DFT results

Heusler LiPd2Ga (space group Fm-3m), (331) surface by r²SCAN → specific surface energy 1.20 J m-2